Computed values

Crystal  Space group  Case  Functional  Remark  Result
O vacancy with added 2 H near the interface of amorphous Al2O3 on β-Ga2O3(-201)  -  1.1 Å into the β-Ga2O3 from interface 1  hybrid DFT (HSE06)  one site in one model; the passivant doesn't stay bonded at the defect; includes a wider rearrangement of the stack; not checked against measurements  passivation reaction energy (negative if exothermic) exchanging atoms with H2 molecules (Fermi level at mid-gap of β-Ga2O3) -2.25 eV
clean NiO(100) slab  -  etch step HBr(g) → Br (on 1 Ni) + H (on 1 O) (HBr splitting its H-Br bond, starting over Ni and O), simulation cell with a 1.38 nm² cross-section parallel to the surface  ωB97M-V//r2SCAN+rVV10  not checked against measurements; no Hubbard U  reaction energy from the separated reactants to the product -1.38 eV
H segregated at the fcc Ir Σ5 (310)[001] symmetric tilt GB  -  interstitially segregated, 1.07 solute atoms per square nanometre  PBEsol + Landauer transport  the same calculation in r2SCAN missed its lab check on pure metals' clean boundaries; may not be converged  RA_doped − RA_clean 0.006 fΩ m²; RA 0.790 fΩ m²; mean reflection coefficient for electrons 61.9 %; G/A (Landauer) 0.7835 ×10¹⁵ S/m²
a-Si3N4 with 4.3 NH2/nm² and 4.3 NH/nm²  -  bis(ethylcyclopentadienyl)ruthenium adsorbed on a full inhibitor layer of 1,2,4-triazole (bound by triazole + NH2* → C2H2N3* + NH3; 3.4 per nm²), cell footprint 1.16 nm²  r2SCAN+rVV10  not checked against measurements; one patch of a glass that a learned potential made; the slab has a lower form  molecular E_ads, negative for exothermic adsorption -0.89 eV
atomic I adlayer on Co/Si-terminated CoSi(100)  -  1.17 nm² of surface per periodic cell  RPBE//rev-vdW-DF2  not checked against measurements; at best metastable in rev-vdW-DF2  ΔEf per adsorbate at 7.7 nm^-2 vs. I2(g), mean -0.54 eV
amorphous WO3 surface bearing 4.1 OH groups per square nanometer, a model of the native oxide on W metal  -  reaction O-H* + Hf(NMe2)4 → O-Hf(NMe2)3* + HNMe2 (Hf(NMe2)4 = tetrakis(dimethylamido)hafnium) at a full inhibitor layer of trimethoxy(propyl)silane (bound by Si(nPr)(OMe)3 + H* → SiC5H13O2* + CH4O; 2.0 per nm²), cell footprint 1.46 nm²  HSE06-D3(BJ)//r2SCAN+rVV10  not checked against measurements; its electronic state is in doubt; one patch of a glass that a learned potential made  overall energy change of reaction from isolated reactants to isolated products -0.86 eV
Al on the Ni site at the (011) twin boundary in MnP-type NiSi  -  with 1.51 solute atoms per square nanometre  r2SCAN + Landauer transport  this method missed its lab check on pure metals' clean boundaries; may not be converged  RA_doped − RA_clean -0.050 fΩ m²; RA 1.78 fΩ m²; mean reflection coefficient for electrons 50.1 %; G/A (Landauer) 0.2809 ×10¹⁵ S/m²
RhAl  Pm-3m  isolated 1.04 nm thick (100) slab, 7-atomic-layer slab, Al termination on both surfaces, 300 K, current ∥ [010]  PBEsol + non-self-consistent spin-orbit coupling on rescaled r2SCAN geometries  not checked against measurements; the relaxation wasn't fully converged; functionals differ widely on its moments; run without spin, though it may be magnetic  Sharvin conductance per unit width with EF shifted by -0.2 eV 7.28 G₀/nm; Sharvin conductance per unit width with EF shifted by -0.1 eV 9.00 G₀/nm; Sharvin conductance per unit width with EF shifted by +0.1 eV 12.6 G₀/nm; Sharvin conductance per unit width with EF shifted by +0.2 eV 13.5 G₀/nm
gas-phase reaction AlH2(OMe) → AlH + MeOH  -  -  ωB97M(2)//PBE0-D3(BJ)  not checked against measurements  one-step activation enthalpy at 298 K 299.7 kJ/mol
gaseous Ag(NH3)  -  name: amminesilver  ωB97M-V//ωB97X-D3(BJ)  -  Ag 5s contribution to the hole orbital after ionisation without geometry relaxation 89 %; hole-orbital weight outside the occupied free-atom shells (vertical ionization) 5 %; root-mean-square (RMS) radius of the orbital from which the electron is removed in vertical ionization 2.0 Å
monoclinic ZrO2  -  oxygen vacancy defect, charge +1, spin 1/2, on the O site with 3 Zr at a mean 2.09 Å, about C1 symmetry, nucleus: Zr with 6 O at 2.04 to 2.26 Å, with the most spin  r2SCAN on HSE06 geometries  -  Voronoi spin population of the atom 0.269 electrons
formation of C* and OH* from CH* and O* on the Ru(0001) facet  -  -  harmonic transition-state theory on optB88-vdW//rev-vdW-DF2  the same calculation in rev-vdW-DF2 missed its lab check on barriers  log10 of the forward rate constant in site⁻¹ s⁻¹ at 200 °C and unit coverages -6.5; log10 of the forward rate constant in site⁻¹ s⁻¹ at 300 °C and unit coverages -3.0; log10 of the forward rate constant in site⁻¹ s⁻¹ at 400 °C and unit coverages -0.6; log10 of the reverse rate constant in s⁻¹ at 300 °C, per site at unit coverages 3.8
transition state in the aqueous cleavage of the Sc-O bond of Sc(OH)F(H2O)-OSc(OH)2(H2O) (a cluster model of Sc2O3) by OH⁻  -  3 further explicit waters, etchant at 1 mol/L, hydrolysis; at this point: Sc-O breaks  B3LYP-D4/C-PCM  -  interatomic distance r(Sc-O) for the bond to the departing group 3.117 Å; magnitude of the imaginary vibrational frequency 84 cm^-1
C  Fd-3m  coherent twin boundary with (111) as the twin plane, free-electron density of 2×10²⁰ /cm³  DFT (r2SCAN)  -  excess volume per unit fault area, ΔV/A 0.028 Å
the aqueous cleavage of the Si-O bond of Si(OH)3-OSn(OH)3 (a cluster model of a silicate of Sn) by HF with H3O⁺  -  3 further explicit waters, etchant at 1 mol/L, its parts already together, associative path  ωB97M-V/SMD//B3LYP-D4  this method missed its lab check; includes the metal's uptake of water; the metal may hold too few waters; forms with a further bridge, which can be much lower, were left out  Gibbs free energy of the reactant complex relative to the separated reactants at 25 °C -70.2 kJ/mol; ΔG_TS1 referenced to the separate reactants (Si–F bond making and H transfer, T = 25 °C) -26.3 kJ/mol; G(first intermediate, adduct) − G(separated reactants) at 25 °C -39.5 kJ/mol; free energy of the second transition state (2 hydrogen transfers) with respect to the isolated reactants at 25 °C -28.5 kJ/mol; second-intermediate free energy referenced to the free reactants (adduct, 25 °C) -59.8 kJ/mol; free energy of the third transition state (Si-O bond breaking) with respect to the isolated reactants at 25 °C -44.3 kJ/mol
HfIr3B4  P63/m  r2SCAN structure  PBEsol + Boltzmann transport with a constant mean free path  not checked against measurements  orbital contribution to the transverse MR ratio (3-axis avg., B·λ = 100 T·nm) 0.77 %; orbital contribution to the transverse MR ratio (3-axis avg., B·λ = 1000 T·nm) 29 %; longitudinal orbital MR (three-axis average, field × mean free path = 100 T nm) 0.49 %; longitudinal orbital MR (three-axis average, field × mean free path = 1000 T nm) 19 %
amorphous SiO2 film surface with an areal OH density of 4.1/nm²  -  tricarbonyl(cycloheptatriene)molybdenum adsorbed on a full inhibitor layer of acetic acid (bound by AcOH + OH* → C2H3O2* + H2O; 3.4 per nm²), cell footprint 1.45 nm²  transition-state theory on ωB97M-V//r2SCAN+rVV10  not checked against measurements; one patch of a glass that a learned potential made; the slab has a lower form; with estimated vibrations  Arrhenius parameter Ea of molecular desorption at 250 °C 0.69 eV; common logarithm of k_des in s⁻¹ for the molecularly adsorbed species leaving intact at 150 °C 9.7; common logarithm of k_des in s⁻¹ for the molecularly adsorbed species leaving intact at 250 °C 11.3; common logarithm of k_des in s⁻¹ for the molecularly adsorbed species leaving intact at 350 °C 12.3
gaseous NMe3  -  name: trimethylamine  binary-encounter-Bethe (BEB) theory on Hartree-Fock orbitals with an ωB97M-V threshold  -  peak value of the total electron ionisation cross-section Q_ion 10.8 Å²
gaseous GeMe3(NH2)  -  name: aminotrimethylgermane  ωB97M-V//ωB97X-D3(BJ)  -  N 2p contribution to the hole orbital after ionisation without geometry relaxation 69 %; C 2p contribution to the hole orbital after ionisation without geometry relaxation 22 %; root-mean-square (RMS) radius of the orbital from which the electron is removed in vertical ionization 1.8 Å
amorphous In-Zn oxide (In:Zn = 1:1)  -  H atom (neighbours In at 1.83 Å (which has 4 O), In at 1.98 Å (5 O); nearest O at 2.44 and 2.54 Å) at an O vacancy holding two H (charge 0; as two H on metals; the missing O was bonded to 4 In; nearest metals In at 2.1 Å, In at 2.1 Å, In at 2.3 Å, In at 2.5 Å and In at 3.5 Å)  HSE06 on r2SCAN geometries  such values missed their lab check, which had only other elements; a learned potential made the glass; includes a lasting rearrangement of the glass  ²H quadrupole coupling constant C_Q 0.067 MHz; electric field gradient asymmetry parameter 0.13
Ge DB with three Ge back bonds near the nitrided-GeO2/Ge(001) interface  -  0.9 Å into the Ge from interface 1, total charge 0, reaction: Ge• + H2 → Ge-H + H  r2SCAN + harmonic transition-state theory  one path at one site in one model; the released atom ends up bonded, not free; an end point may not be fully relaxed; only H's modes are counted; no tunnelling; not checked against measurements  KIE (kH/kD) of the forward reaction at 125 °C 4.3; KIE (kH/kD) of the forward reaction at 400 °C 2.8
B on S's site in free-standing monolayer 1T-HfS2  -  -  hybrid DFT (HSE06)  one charge is never the lowest in HSE06 (negative U); such values missed their lab check  ε(−1/−2) − Ev 2.19 eV; Ec − ε(−1/−2) -0.01 eV; (-1/-2) charge transition level relative to the vacuum level -4.87 eV
Mn at the Σ9 (221)[1-10] symmetric tilt grain boundary in fcc Cu  -  dopant on Cu site, 5.21 dopant atoms/nm²  DFT (PBEsol)  -  magnetic moment of the Mn solute 3.45 μB
polar orthorhombic (Pca21) HfO2 with Gd on 6.25% of the cation sites and compensating vacancies on 1.56% of the O sites  -  Hf30Gd2O63 SQS (one configuration), (111) film, in-plane strain -2% biaxial, single domain, long axis labelled 1, polarization axis labelled 3 with its sense taken from the fluorite parent  DFT (PBEsol)  not checked against measurements  second-order elastic constant C44 86 GPa; second-order elastic constant C55 85 GPa; second-order elastic constant C66 124 GPa
gas-phase ion-pair formation e⁻ + Hthd → (CH3)3CCCHC(O)C(CH3)3⁺ + OH⁻ + e⁻  -  parent molecule: 2,2,6,6-tetramethyl-3,5-heptanedione (enol)  B2GP-PLYP-D3(BJ)//ωB97X-D3(BJ)  not checked against measurements  Eth (thermochemical, 0 K) 10.25 eV
amorphous oxide with a metal composition of In:Ga:Zn = 4:2:3  -  O atom (bonded to 2 In and 1 Zn; 3.24 Å from the defect) at an O vacancy (charge 0; the missing O was bonded to 1 In, 1 Ga and 1 Zn; nearest metals Ga at 1.6 Å, Zn at 1.7 Å, In at 2.3 Å, In at 3.0 Å and Zn at 3.1 Å)  DFT (r2SCAN)  such values missed their lab check; a learned potential made the glass  ¹⁷O quadrupole coupling C_Q (eQV_zz/h) 5.62 MHz; electric field gradient asymmetry parameter 0.38
gas-phase ion-pair formation e⁻ + MoMeCl → MoMe⁺ + Cl⁻ + e⁻  -  -  CCSD(T)//ωB97X-D3(BJ)  not checked against measurements  Eth (thermochemical, 0 K) 7.84 eV
2H-WSe2  P6_3/mmc  aluminum incorporated on the tungsten sublattice  r2SCAN+rVV10  the spin is unsure  unpaired electron count at charge 0 1; unpaired electron count at charge -2 1; unpaired electron count at charge -3 0.0; μ_Al in the PAW sphere at defect charge state q = 0 0.00 μB; μ_Al in the PAW sphere at defect charge state q = -2 0.00 μB
zincite (ZnO)  -  complex formed by a zinc vacancy defect and gallium incorporated on the zinc sublattice, charge 0, spin 1/2, about C1 symmetry, nucleus: Zn with 4 O at 1.94 to 2.00 Å, 2.0 Å from the atom with the most spin  PBEsol on HSE06 geometries  -  ⁶⁷Zn quadrupolar coupling constant CQ 11.5 MHz; Voronoi spin population of the atom 0.013 electrons
bare Mo(110)  -  reaction AlMe2(OiPr) → AlMe(OiPr)* + Me* (dissociative adsorption), 1.12 nm² cell  r2SCAN+rVV10  the saddle covers only a later part of the step  qB(reacting Al, TS) 1.60 e; qB(reacting C, TS) -0.49 e
C2H4* → CH2CH* + H* on the Si-terminated Mo3Si(110) surface  -  -  r2SCAN+rVV10//rev-vdW-DF2  the same calculation in rev-vdW-DF2 missed its lab check  intrinsic activation energy of the surface step, from the adsorbed reactant 0.71 eV; transition-state energy referenced to the vapor-phase reactant -0.17 eV
InGaZnO4  P2/m  selenium incorporated on the oxygen sublattice, Ga and Zn ordered in rows, charge +3, spin 1/2, on the O site with 1 Ga and 3 In at a mean 2.15 Å, about C1 symmetry, nucleus: O with 1 Se at 1.84 Å, 1 Ga at 1.93 Å and 1 Zn at 2.11 Å, 1.84 Å from the atom with the most spin  DD-PBE0 on HSE06 geometries  this charge is never the stable one  Fermi contact hyperfine coupling a_iso of ¹⁷O -2.75 MHz; anisotropic ¹⁷O hyperfine coupling constant b (A∥ = a + 2b) -7.70 MHz; ¹⁷O quadrupole coupling constant -7.38 MHz; Voronoi spin population of the atom 0.036 electrons